InAlF6 (space group R-3, rhombohedral) by r²SCAN shifted to the HSE06 gap -> long-wavelength index of refraction 1.43, electronic dielectric constant 2.03, index of refraction n for 589 nm light 1.43, birefringence in the long-wavelength limit 0.000, Δn at 589 nm 0.000, Abbe number (νd) 100
NaPbScCl6 (space group P-31c, trigonal) by r²SCAN+rVV10 shifted to the HSE06 gap -> long-wavelength index of refraction 1.85, electronic dielectric constant 3.42, index of refraction n for 589 nm light 1.90, birefringence in the long-wavelength limit 0.068, Δn at 589 nm 0.077, Abbe number (νd) 27
Li2CuSiO4 (space group I-42m) by r²SCAN shifted to the HSE06 gap -> long-wavelength index of refraction 1.74, electronic dielectric constant 3.03, index of refraction n for 589 nm light 1.79, birefringence in the long-wavelength limit 0.116, Δn at 589 nm 0.152, Abbe number (νd) 18
NaCuUS3 (space group Cmcm) by r²SCAN shifted to the HSE06 gap -> long-wavelength index of refraction 2.41, electronic dielectric constant 5.79, index of refraction n for 589 nm light 2.62, birefringence in the long-wavelength limit 0.331, Δn at 589 nm 0.520, photon energy hν at the 1 per micron onset of direct absorption 2.45 eV
KNaHg2Br6 (space group R-3, rhombohedral) by r²SCAN+rVV10 shifted to the HSE06 gap -> long-wavelength index of refraction 1.85, electronic dielectric constant 3.43, index of refraction n for 589 nm light 1.92, birefringence in the long-wavelength limit 0.264, Δn at 589 nm 0.316, Abbe number (νd) 16
TcPO5 (space group C2/c, monoclinic) by r²SCAN shifted to the HSE06 gap -> long-wavelength index of refraction 2.80, electronic dielectric constant 7.83, index of refraction n for 589 nm light 4.29, birefringence in the long-wavelength limit 0.437, Δn at 589 nm 1.782, photon energy hν at the 1 per micron onset of direct absorption 1.27 eV
B3 AlP by r²SCAN shifted to the HSE06 gap -> long-wavelength index of refraction 2.71, electronic dielectric constant 7.36, index of refraction n for 589 nm light 2.90, photon energy hν at the 1 per micron onset of direct absorption 4.21 eV, calculated onset–gap separation (E_onset − E_gap) 1.92 eV, photon energy hν at the 10 per micron onset of direct absorption 4.33 eV [expt.: refractive index = 3 (zincblende, 298 K), electronic permittivity = 7.56]
MgHfNi2Bi2 (space group I-42d, tetragonal) by r²SCAN shifted to the HSE06 gap with spin–orbit coupling -> long-wavelength index of refraction 5.07, electronic dielectric constant 25.7, index of refraction n for 589 nm light 4.39, birefringence in the long-wavelength limit 0.033, Δn at 589 nm 0.158, photon energy hν at the 1 per micron onset of direct absorption 0.44 eV